Q: What does scalar-relativistic r2SCAN give for an isolated neutral Y–I atom pair (ΔE = E_pair − ΣE_atom, lowest electronic state identified) (remark: not checked against measurements)?
A: The E_int at R = 0.35 Å is 8158.8 eV, the E_int at R = 0.4 Å is 5596.4 eV, the E_int at R = 0.45 Å is 3998.3 eV, the E_int at R = 0.5 Å is 2967.1 eV, the E_int at R = 0.6 Å is 1725.1 eV and the E_int at R = 0.7 Å is 1021.6 eV.

Q: What does rev-vdW-DF2 give for the reaction MoCp(CO)2(NO)* → MoCp(CO)(NO)* + CO* on Mo(110) precovered with 11.4 O per nm² (1.75 nm² cell) (remark: this method puts whole depositions too far uphill; the layer rearranges into a higher form than its reference, and a lower one may exist; the layer has a lower arrangement that the search missed)?
A: The reaction energy at infinite separation of the adsorbed species is -0.79 eV.

Q: What does HSE06 on r2SCAN geometries give for the O atom (of those within 4 Å) whose 1s level changes most at interstitial H (charge -1) in amorphous mixed oxide of indium, gallium and zinc in the atomic proportions 1:3:2 (remark: such values missed their lab check; a learned potential made the glass; some sites aren't minima in HSE06; some sites include a lasting rearrangement of the glass; most sites probably have a lower form)?
A: The ¹⁷O C_Q magnitude (mean of 20 sites) is 4.29 MHz, the minimum absolute nuclear quadrupole coupling constant C_Q of oxygen-17 among 20 sites is 1.78 MHz, the largest absolute ¹⁷O quadrupole coupling constant C_Q among 20 sites is 6.58 MHz, the ¹⁷O NQCC (C_Q) magnitude scatter (1σ, N = 20 sites) is 1.41 MHz, the 7-site mean of the magnitude of C_Q = eQV_zz/h for O-17 bound to 2 Ga and 1 Zn is 5.52 MHz and the size of the quadrupole coupling C_Q of ¹⁷O (mean over the 4 sites where it's bonded to 1 In, 1 Ga and 1 Zn) is 4.55 MHz.

Q: What does RPBE give for a single Al adatom on the mixed Al–Cu-terminated C2/m CuAl(20-1) surface (ideal cut, cell with β = 125°) (remark: not checked against measurements; another, rearranged cut of this plane is lower; this ideal face wouldn't be stable in equilibrium)?
A: The effective formation energy at 300 °C relative to the stoichiometric bulk crystal is -0.18 eV.

Task: estimate the rev-vdW-DF2 result for the (10-12) surface plane of tantalum disilicide (TaSi2) (P6422) (outer planes as cut: Ta/Ta/Si/Si at depths of 0.0/0.4/0.5/0.8 Å) (remark: not checked against measurements; the surface reconstructs far from this termination).
Answer: electron work function 4.29 eV
Experimentally, TaSi2 (P6222) has a work function of 4.71 eV (298 K).

Q: What does optB88-vdW//r2SCAN+rVV10 give for the reaction RuO4 → RuO3* + O* on clean (0001) surface of ruthenium (1.01 nm² periodic slab model) (remark: r2SCAN+rVV10 missed its lab check on barriers; a higher saddle may lie on the way; other bonds change too; the path was followed in a higher electronic state)?
A: The transition-state energy relative to the separated reactants is -4.56 eV and the maximum activation energy from any minimum along the reaction path is 0.00 eV.

Q: What does r2SCAN+rVV10 give for a polar Pca2_1 ZrO2(001) slab between the (111) faces of two copper electrodes shorted together (8 cation monolayers, single-domain state, abrupt contacts to face-centred cubic Cu strained onto the film, P defined relative to centrosymmetric cubic fluorite) (remark: not checked against measurements)?
A: The zero-field out-of-plane polarisation of the structure at the film centre, referenced to the cubic fluorite phase is 61.7 μC/cm², the electric flux density at the center of the film is 62.6 μC/cm², the strain normal to the interface at the film's mid-thickness, taking bulk with the same in-plane lattice as zero is -0.4 % and the bulk-averaged out-of-plane polar cation–anion offset Δz_bulk is 0.29 Å.

Task: estimate the B3LYP-D4/C-PCM with 12 explicit outer waters result for aqueous-phase [MoOF4(H2O)]− (octahedral coordination, spin doublet).
Answer: mean Mo–F bond distance 1.969 Å, average Mo=O bond length 1.672 Å, average Mo–OH₂ bond length 2.266 Å, number of solute–outer water hydrogen bonds with the solute as donor 2 and hydrogen-bond number NHB (donor: outer waters, acceptor: solute) 6

Q: What does ωB97X-D3(BJ) give for gaseous MgCl(NEt2) (name: chloro(diethylamido)magnesium)?
A: The distance between the magnesium and chlorine atoms is 2.186 Å, the distance between the magnesium and nitrogen atoms is 1.890 Å and the Cl–Mg–N angle is 180 °.

Q: What does r2SCAN+rVV10 give for coherently strained Ir on Ru(0001)?
A: The biaxial misfit strain relative to the film's own fcc (111) plane (tensile positive) is -0.5 %.

Task: estimate the r2SCAN+rVV10 on rescaled r2SCAN geometries result for P at a vacancy trap on the Ir sublattice of IrAl intermetallic (Pm-3m) (P with 8 Al and 6 Ir neighbors, including Ir vacancy formation, chemical potentials from gaseous P2 for P and the pure element for Ir) (remark: not checked against measurements; the real crystal is probably full of vacancies, unlike this ideal one).
Answer: energy of solution ΔE_sol (ZPE not included) 2.58 eV and ZPE-corrected solution energy (ZPE from r2SCAN) 2.60 eV

Task: estimate the r2SCAN with semicore states result for a Zn atom (bonded to 4 O at 1.91 to 2.02 Å) (the 3rd highest in coupling of 3 such) in a-GaZnO (Ga:Zn = 1:5) (defect-free, melt-quenched sample 1) (remark: such values missed their lab check; a learned potential made the glass).
Answer: ⁶⁷Zn quadrupole coupling C_Q (eQV_zz/h) -18.8 MHz

Q: What does RPBE on rescaled r2SCAN geometries give for one additional O atom incorporated in an amorphous Ta75Si25 matrix (in one cell, at the most stable site, with nearby atoms Ta 2.07, Ta 2.11, Ta 2.12, Ta 2.14, Ta 2.15 Å away, without zero-point energy) (remark: not checked against measurements; a learned potential made the glass)?
A: The energy change per atom on dissolving from triplet O2 gas into the most stable site is -3.27 eV.

Q: What does r2SCAN+rVV10 give for a supported Al_4 cluster on bare GaAs(110) (no reaction with the surface) (remark: this method missed its lab check; may include a change of the surface itself; the flat form isn't level)?
A: The energy of the heaped or upright form less the flat-lying form is 0.30 eV.

Q: What does DFT (PBEsol) give for cubic Laves phase Al2La (Fd-3m) (remark: not checked against measurements)?
A: The total Fermi surface area, summed over both spins is 19.6 Å⁻², the ⟨vF⟩ is 4.47 ×10⁵ m/s and the N(EF) is 0.659 states/(eV atom).

Task: estimate the RPBE-D3//r2SCAN+rVV10 result for AlMe2Cl adsorbed on 4H-SiC(000-1), with one H on each top C atom (non-dissociative adsorption, θ = 1.02 nm⁻²) (remark: not checked against measurements).
Answer: adsorption energy referenced to half a gas-phase [AlMe2Cl]2 molecule 0.07 eV

Task: estimate the DD-PBE0 on HSE06 geometries result for a missing Al atom in aluminum nitride (AlN) (charge -1, spin 1, about Cs symmetry, nucleus: N with 3 Al at 1.79 to 1.82 Å, 3.37 Å from the atom with the most spin, mean of 2 alike).
Answer: isotropic part of the nitrogen-14 hyperfine tensor 4.33 MHz, ¹⁴N anisotropic hyperfine constant b (A∥ = a + 2b) 2.57 MHz and site spin magnetisation (Voronoi-cell integration) 0.107 electrons

Task: estimate the HSE06-D3(BJ)//r2SCAN+rVV10 with a CCSD(T) cluster correction result for the etch step (*O)3ZrF + HF(g) → (*O)2ZrF2···*OH (HF adding across the Zr-O back bond; Zr in place of the reacting Si atom) on low-cristobalite SiO2(101) carrying 4.9 single silanol (≡Si–OH) sites per nm² (lateral cell size: 1.63 nm²) (remark: r2SCAN+rVV10 missed its lab check on barriers; a lower adsorbed state, with the proton already passed, may exist; a lower path may exist).
Answer: energy barrier from the adsorbed reactants to the transition state 0.48 eV

Q: What does rev-vdW-DF2 give for CH3N(CH3)CH2CH2NCH2(ads) on NiSi(111) with Ni/Si termination?
A: The shortest adsorbate-to-substrate C–Si bond distance is 1.94 Å, the shortest adsorbate-to-substrate N–Si bond distance is 1.76 Å, the longest carbon-nitrogen bond length in the adsorbate is 1.51 Å and the C-C bond length of the adsorbed species is 1.54 Å.

Task: estimate the DD-r2SCAN result for an interstitial Co atom in alpha-alumina (R-3c) (net magnetization 0 μB (q = -1), 1 μB (q = -2)) (remark: a lower electronic state was found; from an extrapolated curve; such values missed their lab check).
Answer: lattice relaxation energy in charge state -2, starting from the relaxed structure of charge state -1 3.30 eV

Q: What does DFT (r2SCAN) give for a free-standing 0.95 nm diameter [100] nanowire of TiSi2 (Fddd) (with a the shortest axis and c the longest, 24 atoms per repeat, as Ti8Si16) (remark: partly reconstructed from the ideal cut; magnetic here, unlike the bulk, perhaps spuriously; functionals differ widely on its moments; its moments gain little, and may vanish with more k-points)?
A: The N(EF) is 0.492 states/(eV atom).

Q: What does PBEsol on rescaled r2SCAN geometries give for a freestanding 1.06-nm-thick (100)-oriented thin film of titanium nitride (TiN) (Fm-3m) (5-layer slab)?
A: The N(EF) is 0.416 states/(eV atom).

Task: estimate the TASK on r2SCAN+rVV10 geometries result for a shorted capacitor of polar (Pca21) Hf0.5Zr0.5O2 (111) between Ru(0001) electrodes (6 cation planes thick, ordered alloy, hcp Ru strained to fit the film, abrupt single-domain model, polarization counted from cubic fluorite, with 1/4 O removed for each outermost cation at its top interface) (remark: not checked against measurements; such voltages were far off in lab checks, mostly with the wrong sign).
Answer: top-minus-bottom electron barrier asymmetry at D = 0, expressed as a voltage -0.15 V

Task: estimate the r2SCAN+rVV10 result for a lone Ta adatom at a square-microfaceted A step on Co(0001) (remark: this method missed its lab check on metal adatoms).
Answer: energy change on adsorbing a free atom at the step's foot (negative if bound) -7.300 eV

Task: estimate the r2SCAN + T-matrix and Boltzmann transport result for B-site Cr in zinc blende boron phosphide (F-43m) (charge q = 0, 2S = 3, n_def = 1×10²⁰ cm⁻³) (remark: this method missed its lab check; leaves out scattering by the defect's spin or reorientation; rough, as its electronic state depends on the k-points).
Answer: ⟨τph-def⁻¹⟩ at 1.5 THz (mass difference only) 0.065 ns⁻¹, ⟨τph-def⁻¹⟩ at 2 THz (mass difference only) 0.22 ns⁻¹, ⟨τph-def⁻¹⟩ at 3 THz (mass difference only) 1.4 ns⁻¹, ⟨τph-def⁻¹⟩ at 4 THz (mass difference only) 6.8 ns⁻¹, ⟨τph-def⁻¹⟩ at 6 THz (mass difference only) 130 ns⁻¹ and ⟨τph-def⁻¹⟩ at 8 THz (mass difference only) 82 ns⁻¹

Task: estimate the DFT (r2SCAN) result for an In atom (neighbours O at 2.07, 2.09, 2.12 and 2.23 Å; nearest metal Ga at 2.87 Å; 1.93 Å from the defect) at an O vacancy (charge +1; the missing O was bonded to 1 In, 2 Ga and 1 Zn; nearest metals Ga at 1.8 Å, In at 1.9 Å, Ga at 2.1 Å, Zn at 2.5 Å and Zn at 3.5 Å) in amorphous In-Ga-Zn oxide (In:Ga:Zn = 1:2:1) (remark: not checked against measurements; a learned potential made the glass; this method's Ga and In couplings were 30 to 70% too small in two measured radicals; the isotropic part lacks core polarization; this form is never the stable one in HSE06).
Answer: isotropic hyperfine parameter a for In-115 1137 MHz, smallest-magnitude principal value of the ¹¹⁵In hyperfine tensor 1057 MHz, intermediate-magnitude principal value of the ¹¹⁵In hyperfine tensor 1064 MHz and ¹¹⁵In hyperfine coupling tensor principal component (largest in magnitude) 1289 MHz

Q: What does LAK on r2SCAN geometries give for an O atom (bonded to 3 In; 2.44 Å from the defect) at an O vacancy holding one H (charge +1; as H on metal; the missing O was bonded to 4 In; nearest metals In at 2.2 Å, In at 2.2 Å, In at 2.4 Å, In at 2.6 Å and In at 3.6 Å) in In2O3 in the amorphous state (remark: such values missed their lab check; a learned potential made the glass; includes a lasting rearrangement of the glass)?
A: The C_Q(¹⁷O) is 5.66 MHz.

Task: estimate the r2SCAN+rVV10//rev-vdW-DF2 result for *SiH3N(C(CH3)(NCH3))(CH3) → *Me-amd + *SiH3 on CoSi(100) (Co/Si-term.) (Me-amd: N,N'-dimethylacetamidinate) (remark: not checked against measurements; the slab's lower magnetic state isn't used).
Answer: reaction energy at infinite separation of the adsorbed species -0.46 eV

Q: What does r2SCAN+rVV10 give for the reaction [C4H12NSi]* + Ru(tmm)(CO)3 → [C4H12NSi]Ru(tmm)(CO)2* + CO (Ru(tmm)(CO)3 = tricarbonyl(trimethylenemethane)ruthenium) at a full inhibitor layer of bis(dimethylamino)dimethylsilane (bound by SiMe2(NMe2)2 + H* → SiC4H12N* + C2H7N; 1.9 per nm²), less one molecule per cell, on disordered RuO2 on Ru(0001) with an OH density of 3.8 nm⁻² (ruthenium native-oxide model) (1.57 nm² periodic slab model) (remark: not checked against measurements; one patch of a glass that a learned potential made)?
A: The final-state energy with products adsorbed, relative to reactants at infinite separation is 0.75 eV.

Task: estimate the r2SCAN+rVV10 result for one K atom on free-standing graphene with a 21.8° tilt boundary of pentagons and heptagons (at the transition state for passing through).
Answer: atom-to-midplane distance of the sheet 0.05 Å, Bader charge of K 0.73 e, d_min(K–C) 2.07 Å and E_def of the sheet 10.72 eV

Q: What does r2SCAN+rVV10//rev-vdW-DF2 give for MoOI4* → MoI4* + O* on the Si-terminated tetragonal MoSi2(112) surface (remark: this method puts whole depositions too far uphill; the surface itself rearranges)?
A: The reaction energy at infinite separation of the adsorbed species is -0.15 eV.

Q: What does DFT (r2SCAN) give for substitutional Cl on the O site in amorphous In-Ga-O (In:Ga = 2:1) (charge +1, as a chloride ion, with Cl bonded to In at 2.41 Å, In at 2.50 Å, In at 2.56 Å, In at 2.94 Å) (remark: a learned potential made the glass)?
A: The highest harmonic wavenumber of the defect with the host atoms frozen is 366 cm⁻¹ and the net charge on that Cl (Bader partitioning) is -0.65 e.